DFT results

According to r²SCAN+rVV10, an anatase cell of 12 TiO2 units in which erbium replaces 2 of the titanium atoms and 1 oxygen atom is missing (lowest arrangement found, stress-free, space group P1, the ideal anatase cell's axes a ≤ b) (remark: not checked against measurements; includes local shifts around the defects) has an average polar displacement of Ti along a of 0.010 Å, a b component of the average Ti polar displacement of 0.012 Å and a c component of the average Ti polar displacement of 0.007 Å.

According to PBEsol, Ba-substituted perovskite SrTiO3 (3 Ba on Sr sites per 4 formula units) (lowest arrangement found, (111) film clamped to the lattice of SrRuO3, space group Pm, pseudocubic axes a ≤ b ≤ c) (remark: not checked against measurements; for one orientation of the dopants; omits the quantum motion that keeps real SrTiO3 non-polar; includes local shifts around the defects) has an average polar displacement of Ti along a of 0.071 Å, a b component of the average Ti polar displacement of 0.074 Å and a c component of the average Ti polar displacement of 0.074 Å.

At the LDA level, an anatase cell of 8 TiO2 units in which aluminum replaces 1 of the titanium atoms and chlorine replaces 1 of the oxygen atoms (lowest arrangement found, stress-free, space group P1, the ideal anatase cell's axes a ≤ b) (remark: not checked against measurements; includes local shifts around the defects) shows an average polar displacement of Ti along a of 0.046 Å, a b component of the average Ti polar displacement of 0.015 Å and a c component of the average Ti polar displacement of 0.045 Å.

According to PBEsol, perovskite SrTiO3 with 1 Zr for Ti in 4 formula units ((001) film at -3% biaxial strain, space group P4, pseudocubic axes a ≤ b) (remark: not checked against measurements; for one orientation of the dopants; omits the quantum motion that keeps real SrTiO3 non-polar; includes local shifts around the defects) has an average polar displacement of Ti along a of 0.000 Å, a b component of the average Ti polar displacement of 0.000 Å and a c component of the average Ti polar displacement of 0.125 Å.

According to r²SCAN+rVV10, perovskite SrTiO3 ((110) film clamped to the lattice of SrMoO3, space group P1, pseudocubic axes a ≤ b) (remark: not checked against measurements; its symmetry isn't settled; omits the quantum motion that keeps real SrTiO3 non-polar) has an average polar displacement of Ti along a of 0.058 Å, a b component of the average Ti polar displacement of 0.061 Å and a c component of the average Ti polar displacement of 0.096 Å.

At the PBEsol level, anatase TiO2 with 2 Dy for Ti and 1 O vacancy in 16 formula units (lowest arrangement found, stress-free, space group P1, the ideal anatase cell's axes a ≤ b) (remark: not checked against measurements; the anatase cell is probably only metastable; functionals disagree on whether it's polar; includes local shifts around the defects) shows an average polar displacement of Ti along a of 0.008 Å, a b component of the average Ti polar displacement of 0.010 Å and a c component of the average Ti polar displacement of 0.011 Å.

According to PBEsol, perovskite SrTiO3 with 4 Ca for Sr in 8 formula units (one quasi-random cell, (110) film clamped to the lattice of SrRuO3, space group P1, pseudocubic axes a ≤ b) (remark: not checked against measurements; the perovskite cell's tilts and polarity may come from its cation order; functionals give different space groups; for one orientation of the dopants; omits the quantum motion that keeps real SrTiO3 non-polar; includes local shifts around the defects) has an average polar displacement of Ti along a of 0.028 Å, a b component of the average Ti polar displacement of 0.162 Å and a c component of the average Ti polar displacement of 0.028 Å.

At the r²SCAN+rVV10 level, perovskite CaTiO3 with 1 V_Ca + 1 V_O per 8 f.u. (lowest arrangement found, stress-free, space group P1, pseudocubic axes a ≤ b ≤ c) (remark: not checked against measurements; functionals give different space groups; includes local shifts around the defects) shows an average polar displacement of Ti along a of 0.035 Å, a b component of the average Ti polar displacement of 0.108 Å and a c component of the average Ti polar displacement of 0.000 Å.

At the r²SCAN+rVV10 level, La/Al co-doped SrTiO3 perovskite (1 La replacing Sr and 1 Al replacing Ti per 4 f.u.) (lowest arrangement found, (001) film clamped to the lattice of LaNiO3, space group P2, pseudocubic axes a ≤ b) (remark: not checked against measurements; for one orientation of the dopants; omits the quantum motion that keeps real SrTiO3 non-polar; includes local shifts around the defects) shows an average polar displacement of Ti along a of 0.000 Å, a b component of the average Ti polar displacement of 0.000 Å, a c component of the average Ti polar displacement of 0.009 Å and a polarization estimated from nominal ionic charges of 0.1 μC/cm2.

According to LDA, perovskite SrTiO3 ((110) film at +0.5% biaxial strain, space group Cc, pseudocubic axes a ≤ b) (remark: not checked against measurements; functionals disagree on how polar it is; its symmetry isn't settled; omits the quantum motion that keeps real SrTiO3 non-polar) has an average polar displacement of Ti along a of 0.006 Å, a b component of the average Ti polar displacement of 0.007 Å and a c component of the average Ti polar displacement of 0.006 Å.

According to r²SCAN+rVV10, Ba-alloyed RP Sr2TiO4 (1 Sr → Ba per 4 f.u.) (stress-free, space group P4mm, the ideal Ruddlesden-Popper cell's axes a ≤ b) (remark: not checked against measurements; includes local shifts around the defects) has an average polar displacement of Ti along a of 0.000 Å, a b component of the average Ti polar displacement of 0.000 Å, a c component of the average Ti polar displacement of 0.000 Å and a polarization estimated from nominal ionic charges of 1.0 μC/cm2.

According to PBEsol, anatase TiO2 with 3 Sc for Ti and 1 interstitial Sc in 12 formula units (lowest arrangement found, stress-free, space group P1, the ideal anatase cell's axes a ≤ b) (remark: not checked against measurements; includes local shifts around the defects) has an average polar displacement of Ti along a of 0.022 Å, a b component of the average Ti polar displacement of 0.027 Å and a c component of the average Ti polar displacement of 0.006 Å.

According to PBEsol, a (110) superlattice of perovskite SrTiO3 and BaTiO3 (1 and 1 cation planes in turn, stress-free, space group Pm, pseudocubic axes a ≤ b) (remark: not checked against measurements; omits the quantum motion that keeps real SrTiO3 non-polar) has an average polar displacement of Ti along a of 0.089 Å, a b component of the average Ti polar displacement of 0.089 Å and a c component of the average Ti polar displacement of 0.044 Å.

According to r²SCAN+rVV10, (La, Na) co-doped Ruddlesden-Popper Sr2TiO4 (1 La and 1 Na on Sr sites per 4 formula units) (lowest arrangement found, stress-free, space group Cm, the ideal Ruddlesden-Popper cell's axes a ≤ b) (remark: not checked against measurements; includes local shifts around the defects) has an average polar displacement of Ti along a of 0.000 Å, a b component of the average Ti polar displacement of 0.009 Å and a c component of the average Ti polar displacement of 0.049 Å.

According to r²SCAN+rVV10, Ta/N co-doped SrTiO3 perovskite (1 Ta replacing Ti and 1 N replacing O per 8 f.u.) (lowest arrangement found, stress-free, space group P1, pseudocubic axes a ≤ b ≤ c) (remark: not checked against measurements; omits the quantum motion that keeps real SrTiO3 non-polar; includes local shifts around the defects) has an average polar displacement of Ti along a of 0.026 Å, a b component of the average Ti polar displacement of 0.032 Å and a c component of the average Ti polar displacement of 0.066 Å.

At the r²SCAN+rVV10 level, anatase TiO2 with 1 La for Ti and 1 Ta for Ti in 8 formula units (lowest arrangement found, stress-free, space group P1, the ideal anatase cell's axes a ≤ b) (remark: not checked against measurements; includes local shifts around the defects) shows an average polar displacement of Ti along a of 0.026 Å, a b component of the average Ti polar displacement of 0.005 Å and a c component of the average Ti polar displacement of 0.081 Å.

At the LDA level, Ga-doped rutile TiO2 with 2 Ga replacing Ti and 1 O vacancy per 8 formula units (lowest arrangement found, stress-free, space group Cm, the ideal rutile cell's axes a ≤ b) (remark: not checked against measurements; functionals disagree on whether it's polar; undoped rutile TiO2 comes out much too soft; includes local shifts around the defects) shows an average polar displacement of Ti along a of 0.058 Å, a b component of the average Ti polar displacement of 0.058 Å and a c component of the average Ti polar displacement of 0.071 Å.

According to LDA, CaTiO3 perovskite ((001) film at +2% biaxial strain, space group Pmn21, pseudocubic axes a ≤ b) (remark: not checked against measurements) has an average polar displacement of Ti along a of 0.075 Å, a b component of the average Ti polar displacement of 0.075 Å and a c component of the average Ti polar displacement of 0.000 Å.

According to LDA, (Sc, Nb) co-doped SrTiO3 perovskite (1 Sc and 1 Nb on Ti sites per 8 f.u.) (lowest arrangement found, stress-free, space group Cm, pseudocubic axes a ≤ b ≤ c) (remark: not checked against measurements; functionals give different space groups; omits the quantum motion that keeps real SrTiO3 non-polar; includes local shifts around the defects) has an average polar displacement of Ti along a of 0.063 Å, a b component of the average Ti polar displacement of 0.004 Å and a c component of the average Ti polar displacement of 0.004 Å.

At the r²SCAN+rVV10 level, Nb/N co-doped SrTiO3 perovskite (1 Nb replacing Ti and 1 N replacing O per 8 f.u.) (lowest arrangement found, stress-free, space group P1, pseudocubic axes a ≤ b ≤ c) (remark: not checked against measurements; omits the quantum motion that keeps real SrTiO3 non-polar; includes local shifts around the defects) shows an average polar displacement of Ti along a of 0.038 Å, a b component of the average Ti polar displacement of 0.026 Å and a c component of the average Ti polar displacement of 0.094 Å.

According to r²SCAN+rVV10, a perovskite superlattice with SrTiO3 and CaZrO3 layered parallel to the (110) plane (1 and 1 cation planes in turn, stress-free, space group Ccc2, pseudocubic axes a ≤ b) (remark: not checked against measurements; omits the quantum motion that keeps real SrTiO3 non-polar) has an average polar displacement of Ti along a of 0.000 Å, a b component of the average Ti polar displacement of 0.000 Å and a c component of the average Ti polar displacement of 0.233 Å.

According to LDA, an anatase cell of 8 TiO2 units in which lanthanum replaces 1 of the titanium atoms and chlorine replaces 1 of the oxygen atoms (lowest arrangement found, stress-free, space group Cm, the ideal anatase cell's axes a ≤ b) (remark: not checked against measurements; the anatase cell is partly reconstructed; its symmetry isn't settled; includes local shifts around the defects) has an average polar displacement of Ti along a of 0.000 Å, a b component of the average Ti polar displacement of 0.091 Å, a c component of the average Ti polar displacement of 0.078 Å and a polarization estimated from nominal ionic charges of 26.7 μC/cm2.

According to PBEsol, the Ruddlesden–Popper (RP) compound Sr5Ti4O13 ((001) film at +1% biaxial strain, space group Cmc21, the ideal Ruddlesden-Popper cell's axes a ≤ b) (remark: not checked against measurements; functionals disagree on how polar it is; its symmetry isn't settled) has an average polar displacement of Ti along a of 0.060 Å, a b component of the average Ti polar displacement of 0.060 Å and a c component of the average Ti polar displacement of 0.000 Å.

According to PBEsol, rutile-type TiO2 with 4 Hf substituted for Ti per 8 formula units (one quasi-random cell, stress-free, space group Cm, the ideal rutile cell's axes a ≤ b) (remark: not checked against measurements; undoped rutile TiO2 comes out much too soft; includes local shifts around the defects) has an average polar displacement of Ti along a of 0.071 Å, a b component of the average Ti polar displacement of 0.071 Å and a c component of the average Ti polar displacement of 0.015 Å.

At the PBEsol level, rutile TiO2 with 2 Nd for Ti and 1 O vacancy in 16 formula units (lowest arrangement found, stress-free, space group P1, the ideal rutile cell's axes a ≤ b) (remark: not checked against measurements; the rutile cell is partly reconstructed; the rutile cell can't hold a distortion that may lower it; undoped rutile TiO2 comes out much too soft; includes local shifts around the defects) shows an average polar displacement of Ti along a of 0.057 Å, a b component of the average Ti polar displacement of 0.052 Å and a c component of the average Ti polar displacement of 0.030 Å.

At the PBEsol level, a rutile cell of 16 TiO2 formula units in which 1 Y and 1 Ta occupy Ti sites (lowest arrangement found, stress-free, space group Cm, the ideal rutile cell's axes a ≤ b) (remark: not checked against measurements; the rutile cell can't hold a distortion that may lower it; functionals disagree on how polar it is; undoped rutile TiO2 comes out much too soft; includes local shifts around the defects) shows an average polar displacement of Ti along a of 0.001 Å, a b component of the average Ti polar displacement of 0.001 Å, a c component of the average Ti polar displacement of 0.076 Å and a polarization estimated from nominal ionic charges of 13.8 μC/cm2.

According to PBEsol, Ba-substituted perovskite SrTiO3 (1 Ba on Sr sites per 4 formula units) ((001) film at +1% biaxial strain, space group Pmm2, pseudocubic axes a ≤ b) (remark: not checked against measurements; for one orientation of the dopants; its symmetry isn't settled; omits the quantum motion that keeps real SrTiO3 non-polar; includes local shifts around the defects) has an average polar displacement of Ti along a of 0.103 Å, a b component of the average Ti polar displacement of 0.103 Å and a c component of the average Ti polar displacement of 0.000 Å.

At the PBEsol level, S-doped anatase TiO2 (1 S replacing O per 8 f.u.) (stress-free, space group P1, the ideal anatase cell's axes a ≤ b) (remark: not checked against measurements; functionals give different space groups; includes local shifts around the defects) shows an average polar displacement of Ti along a of 0.075 Å, a b component of the average Ti polar displacement of 0.020 Å and a c component of the average Ti polar displacement of 0.001 Å.

At the r²SCAN+rVV10 level, TiO2 rutile with mixed substitutional and interstitial Sc doping (3 Ti-site Sc and 1 Sc_i per 16 f.u.) (lowest arrangement found, stress-free, space group P1, the ideal rutile cell's axes a ≤ b) (remark: not checked against measurements; the rutile cell can't hold a distortion that may lower it; undoped rutile TiO2 comes out much too soft; includes local shifts around the defects) shows an average polar displacement of Ti along a of 0.012 Å, a b component of the average Ti polar displacement of 0.007 Å, a c component of the average Ti polar displacement of 0.026 Å and a polarization estimated from nominal ionic charges of 3.7 μC/cm2.

At the PBEsol level, Al-doped rutile TiO2 with 2 Al replacing Ti and 1 O vacancy per 8 formula units (lowest arrangement found, (110) film clamped to the lattice of RuO2, space group Cm, the ideal rutile cell's axes a ≤ b) (remark: not checked against measurements; undoped rutile TiO2 comes out much too soft; includes local shifts around the defects) shows an average polar displacement of Ti along a of 0.041 Å, a b component of the average Ti polar displacement of 0.041 Å and a c component of the average Ti polar displacement of 0.107 Å.

According to PBEsol, TiO2 in the rutile structure ((100) film clamped to the lattice of IrO2, space group Pnn2, the ideal rutile cell's axes) (remark: not checked against measurements; undoped rutile TiO2 comes out much too soft) has an average polar displacement of Ti along a of 0.000 Å, a b component of the average Ti polar displacement of 0.000 Å and a c component of the average Ti polar displacement of 0.235 Å.

According to PBEsol, rutile TiO2 with 2 Y_Ti and 2 Li_i per 8-f.u. cell (lowest arrangement found, stress-free, space group Ima2, the ideal rutile cell's axes a ≤ b) (remark: not checked against measurements; functionals disagree on how polar it is; undoped rutile TiO2 comes out much too soft; includes local shifts around the defects) has an average polar displacement of Ti along a of 0.000 Å, a b component of the average Ti polar displacement of 0.000 Å and a c component of the average Ti polar displacement of 0.105 Å.